Calculated properties

hexagonal Mn3Sn by PBEsol+DMFT → largest persistent d-electron local moment in the paramagnet 3.470 Bohr magnetons, largest instantaneous d-electron local moment 3.632 Bohr magnetons